Simulation summary

Cd₂Ag₄SiGeS₈ (Pm) was studied in hybrid DFT (HSE06) (remark: doubtful: it includes the strain energy of another functional's geometry), where its E_mix (ref. Ag₂CdSiS₄ and Ag₂CdGeS₄, both Pmn21) equals 0.411 meV/atom.